{"compound": "Co solute at the fcc Ir Σ3 (112)[1-10] STGB", "system": "on Ir sites, solute coverage 2.76 atoms/nm²", "method": "LDA + Landauer transport", "remark": "the same calculation in r2SCAN missed its lab check on pure metals' clean boundaries; the functionals differ widely on the added resistance; what a magnetic solute adds depends strongly on the functional; the functionals differ on the solute's moment; may not be converged", "spin-up specific resistance [fΩ m²]": 1.25, "AR_↓ [fΩ m²]": 1.14}
{"compound": "one V atom on free-standing single-layer 1H-MoS2 with a lone substitutional Nb on one Mo position", "method": "HSE06+rVV10 on r²SCAN+rVV10 geometries", "remark": "not checked against measurements; assumes that the spin changes freely", "energy barrier for passing through the monolayer from the landing site [eV]": 4.17}
{"compound": "amorphous gallium-zinc oxide (2:1 Ga:Zn)", "system": "O atom (bonded to 2 Ga and 1 Zn at 1.84 to 2.00 Å), defect-free, melt-quenched sample 6", "method": "HSE06 on r²SCAN geometries", "remark": "such values missed their lab check; a learned potential made the glass", "¹⁷O C_Q [MHz]": 5.16}
{"compound": "reaction Pt(acac)2(g) + 8 O2(g) → Pt(s) + 10 CO2(g) + 7 H2(g)", "system": "acac: acetylacetonate", "method": "r²SCAN+rVV10//rev-vdW-DF2", "remark": "this method missed its lab check, putting depositions too far uphill", "ΔE_rxn (electronic) [eV]": -30.24, "Gibbs reaction energy at 200 °C, all gases at 1 bar each [eV]": -35.95, "Gibbs reaction energy at 300 °C, all gases at 1 bar each [eV]": -36.89, "Gibbs reaction energy at 400 °C, all gases at 1 bar each [eV]": -37.85}
{"compound": "Al(CH2CHCH2)(CH3)2 adsorbed on the (10-11) facet of Ni2Al3 with Al as the terminating layer", "method": "r²SCAN+rVV10//rev-vdW-DF2", "remark": "the same calculation in rev-vdW-DF2 missed its lab check on binding energies", "G_ads (harmonic), 10 Pa, 200 °C [eV]": -0.96, "G_ads (harmonic), 10 Pa, 300 °C [eV]": -0.66, "G_ads (harmonic), 10 Pa, 400 °C [eV]": -0.36}
{"compound": "β-Si3N4(0001) with 6.0 OH and 6.0 NH per nm², after adsorbing 0.7 HF per nm²", "system": "surface area of 1.50 nm² per cell", "method": "HSE06//r²SCAN+rVV10", "remark": "the starting surface has a lower form", "HOMO level of the slab's upper half relative to vacuum [eV]": -6.74, "lowest empty level of the top half of the slab, measured from vacuum [eV]": -0.96}
{"compound": "amorphous SiO2 surface model (OH coverage = 4.1 nm⁻²)", "system": "band of the Si-O stretch of O bonded to Hf and Si (mixed with the Si-O stretch of OH bonded to Si; the higher in wavenumber of 2 such; one mode per cell) at the reacting site after the step O-H* + (O)2Hf(C5H5)(NMe2)* → (O)3Hf(C5H5)* + HNMe2 (earlier: HfCp(NMe2)3 binds at O-H and loses NMe2 as HNMe2, then the grafted group loses NMe2 as HNMe2 to another O-H), in-plane cell area of 1.5 nm²", "method": "GGA-PBEsol", "remark": "one small patch, and a learned potential made the glass; the product may have lower forms", "d_avg of the bonds involved in the stretching mode [Å]": 1.626}
{"compound": "one additional O atom incorporated in an amorphous Ru50Ti50 matrix", "system": "in one cell, at the highest saddle of the easiest endless path, with nearby atoms Ti 1.92, Ti 2.00, Ti 2.02, Ru 2.11, Ru 2.19 Å away", "method": "r²SCAN", "remark": "a learned potential made the glass; no mode is imaginary here, as the unstable one also moves the host", "lowest of the three normal-mode frequencies of oxygen in a rigid host [cm^-1]": 306, "frequency of the second-lowest of the three oxygen vibrational modes with the host held fixed [cm^-1]": 405, "highest of the three normal-mode frequencies of oxygen in a rigid host [cm^-1]": 534}
{"compound": "germanium", "system": "H–vacancy complex (H_{i}–V_{Ge}), at the measured lattice, charge -2, spin 1/2, about Cs symmetry, nucleus: Ge with 4 Ge at 2.46 to 2.52 Å, 4.47 Å from the atom with the most spin, mean of 2 alike", "method": "PBEsol on HSE06 geometries", "remark": "probably depends on the cell's size; sensitive to the k-mesh", "integrated spin magnetization in the atom's Voronoi volume [electrons]": 0.013}
{"compound": "amorphous In2O3", "system": "In atom (bonded to 6 O; 2.72 Å from the defect) at interstitial H (charge -1; as a hydroxyl; nearest metals In at 2.5 Å, In at 2.7 Å, In at 2.9 Å, In at 2.9 Å and In at 3.1 Å)", "method": "r²SCAN", "remark": "not checked against measurements; a learned potential made the glass; the structure isn't a minimum in HSE06; it may ionize in a larger cell; metals trap two of the electrons, and in HSE06 such forms are almost never as stable as charge +1; without the cell's charged background, about 0.2 eV higher per unit of positive charge; with the core hole its sign may differ", "In 1s binding energy shift without final-state effects, relative to the In average in the defect-free film [eV]": 0.21, "initial-state In 1s core-level binding energy shift relative to the same atom in the defect-free structure [eV]": 0.10}
{"compound": "zirconium disilicide", "space_group": "Cmcm", "system": "Ir diffusing by the vacancy mechanism, replacing Zr, paired with a vacancy on the Zr sublattice, axis lengths c < a < b", "method": "PBEsol on r²SCAN geometries", "remark": "not checked against measurements; an upper bound; activation energies built on it missed their lab check", "activation energy for migration in the [100] direction [eV]": 3.76, "upper-bound migration barrier for diffusion in the (010) plane [eV]": 4.03, "highest transition-state energy among the impurity hops, referenced to the ground-state impurity–vacancy complex [eV]": 1.98}
{"compound": "rutile (titanium(IV) oxide)", "system": "Pt substitutional on Ti, charge +1, spin 1/2, about C1 symmetry, nucleus: Pt with 6 O at 1.90 to 1.99 Å, part of the defect, 1.9 Å from the atom with the most spin", "method": "PBEsol on HSE06 geometries", "remark": "transition-metal guests' couplings missed their lab check; much of the isotropic part may be the PAW potential's error; the orbital term is left out, and may be large", "isotropic hfcc for ¹⁹⁵Pt [MHz]": -460}
{"compound": "red copper oxide", "space_group": "Pn-3m", "system": "H–N complex (H_{i}–N_{O}), charge 0, Cs symmetry, local vibrational mode: the 3rd highest of 5, a bend or wag of H across its bond to N", "method": "r²SCAN", "remark": "the structure may be metastable in r2SCAN", "mode kinetic energy fraction on the defect H": 0.64, "mode kinetic energy fraction on the defect N": 0.34, "angular deviation from ⟨111⟩ of the motion of the hydrogen atom in the defect [deg]": 16}
{"compound": "3C-SiC", "space_group": "F-43m", "system": "B on C's site next to B on Si's site, 3C polytype, charge -1, spin 1/2, about C3v symmetry, nucleus: C with 4 Si at 1.88 to 1.92 Å, 3.15 Å from the atom with the most spin, mean of 3 alike", "method": "DD-PBE0 on HSE06 geometries", "isotropic ¹³C hyperfine coupling constant [MHz]": 11.1, "anisotropic ¹³C HFC A_aniso (A∥ = A_iso + 2A_aniso) [MHz]": 3.15, "integrated spin magnetization in the atom's Voronoi volume [electrons]": 0.029}
{"compound": "aluminium nitride", "system": "Zr–C complex (Zr_{Al}–C_{N}), charge +1, spin 1/2, about C3v symmetry, nucleus: Al with 4 N at 1.88 to 1.96 Å, 7.04 Å from the atom with the most spin", "method": "HSE", "remark": "the isotropic part lacks core polarization", "principal ²⁷Al hyperfine coupling of smallest magnitude [MHz]": 0.35, "intermediate-magnitude principal value of the ²⁷Al hyperfine tensor [MHz]": 0.35, "largest-magnitude principal component of A(²⁷Al) [MHz]": 1.53}
{"compound": "Si diffusion along the (10-12)[1-210] symmetric tilt grain boundary in hcp Ru", "method": "RPBE", "remark": "the same calculation in r2SCAN missed its lab check; may depend on the cell's width", "change in diffusion activation energy from bulk to boundary (direction of lowest activation energy) [eV]": -0.83, "lowest grain-boundary diffusion activation energy relative to bulk, including the segregation energy [eV]": -1.82}
{"compound": "hafnium zirconate", "space_group": "Pc", "system": "Au substitutional on Hf, spin magnetic moments of 1 and 0 μB in charge states -4 and -5, respectively, metastable in charge state -4", "method": "HSE", "remark": "one charge is never the lowest (negative U); it has rearranged away from the named sites; an unsure charge correction", "mass-weighted lattice relaxation ΔQ between the -4 and -5 charge states [amu^½ Å]": 3.88, "maximum atomic displacement between charge states -4 and -5 [Å]": 0.22}
{"compound": "tetragonal rutile tin(IV) oxide", "system": "Zn substitutional on Sn, charge -1, spin 1/2, about Cs symmetry, nucleus: Sn with 6 O at 2.06 to 2.07 Å, 4.8 Å from the atom with the most spin, mean of 2 alike", "method": "HSE", "integrated spin magnetization in the atom's Voronoi volume [electrons]": 0.000}
{"compound": "gaseous MgCpH", "system": "name: (cyclopentadienyl)hydridomagnesium", "method": "binary-encounter-Bethe (BEB) theory on Hartree-Fock orbitals with an ωB97M-V threshold", "remark": "this method missed its lab check", "peak electron-impact total ionization cross section (TICS) [Å²]": 13.7}
{"compound": "layered hexagonal (held flat) GaN with Zn on 16.7% of the cation sites and Si on 16.7% of the cation sites", "system": "clamped to the wurtzite phase's (0001) plane at -2% biaxial strain, one quasi-random Ga32Zn8Si8N48 cell", "method": "r²SCAN", "remark": "not checked against measurements", "lattice parameter a [Å]": 3.092, "lattice parameter c [Å]": 5.469}
{"compound": "CH3CH2CH2C* → CH3CH2CHC* + H* on Al/Ru-terminated RuAl(110)", "method": "harmonic transition-state theory on RPBE//rev-vdW-DF2", "log10 of the forward rate coefficient in s⁻¹ at 200 °C": 8.2, "log10 of the forward rate coefficient in s⁻¹ at 300 °C": 9.1, "log10 of the forward rate coefficient in s⁻¹ at 400 °C": 9.7, "base-10 logarithm of the per-site reverse rate constant in s⁻¹ at 300 °C and unit coverages": 8.7}
{"compound": "aqueous cleavage of the Si-Si bond of Si(OH)3-SiH2PH2 (a cluster model of phosphorus-doped silicon) by HF", "system": "with 3 extra explicit water molecules and 1 M etchant, via an associative route", "method": "DLPNO-CCSD(T)/CBS//B3LYP-D4 plus ωB97M-V/SMD solvation", "remark": "this method missed its lab check", "Gibbs free energy barrier at 25 °C (largest rise from the reactants or any preceding minimum) [kJ mol⁻¹]": 85.5, "log10 of the Eyring rate constant per bond (s⁻¹) at 25 °C and 1 M etchant": -2.2}
{"compound": "gas-phase reaction (EtCp)Rh(CO)₂ + CH3CH2OH → Rh(CH3CH2O)(CO)2 + EtCpH", "system": "EtCpH: 1-ethylcyclopentadiene", "method": "PW6B95-D3(BJ)//ωB97X-D3(BJ)", "remark": "the same calculation in ωB97M-V missed its lab check on activation energies; the saddle lies below the separated products", "activation enthalpy at 298 K relative to the separated reactants on the singlet surface [kJ mol⁻¹]": 103.7}
{"compound": "HCl-modified a-InGaZnO4 (7.7 HCl per nm² added to the bare surface)", "system": "recoil ejection of ZnCl from the surface, outward-normal kick to the whole ZnCl group incl. shared ligands, 1 Zn-O, 2 Zn-Cl and 1 Cl-Zn bonds to the surface, Zn 0.91 Å below the highest atom, 1.16 nm² cell, 0 K", "method": "r²SCAN molecular dynamics", "remark": "not checked against measurements; a learned potential made the glass", "estimated asymptotic outward kinetic energy of ZnCl2 for an initial recoil energy of 6.186 eV [eV]": 1.03, "estimated asymptotic outward kinetic energy of ZnCl2 for an initial recoil energy of 10.31 eV [eV]": 4.48}